Simulation summary

According to HSE06 hybrid DFT, TiPtSi in P-62m has a calculated band gap of 0.00 eV.
At the HSE06 hybrid DFT level, orthorhombic intermetallic Sr2Au in Cmce (remark: without LO-TO splitting) shows a highest Γ-point phonon frequency of 101 cm^-1.
According to GGA-PBEsol, tetragonal cesium sodium osmium oxide CsNaOsO4 in I-4 (remark: doubtful) has an εs of 4.9.
At the BEEF-vdW level, Ta4NiCo in I422 (+1.5% uniaxial strain along [001], other dimensions held) shows an average DOS within approximately ±0.2 eV of the Fermi level of 0.979 states/eV per atom, an elastic strain energy of 3.985 meV per atom and a uniaxial stress σ (positive in tension) of 5.473 GPa.
At the r2SCAN meta-GGA level, tetragonal intermetallic HfRhAu2 in P4/mmm (remark: without LO-TO splitting) shows a highest Γ-point phonon frequency of 176 cm^-1.
At the r2SCAN meta-GGA level, Ga7AlN5As3 in P3m1 shows an elastic Debye temperature θD of 441.7 K.
At the optPBE-vdW level, trigonal rubidium silver telluride RbAg3Te2 in P-3m1 (remark: doubtful: it relaxed to a cell whose proportions differ from the given one's by over 8%) shows an E_f of -0.36 eV atom⁻¹.
According to HSE06 hybrid DFT, monoclinic lithium magnesium tin sulfide Li2MgSnS4 in P2/m has a calculated lowest direct bandgap of 1.802 eV and a harmonic mean of the directional hole effective masses of 0.739 mₑ.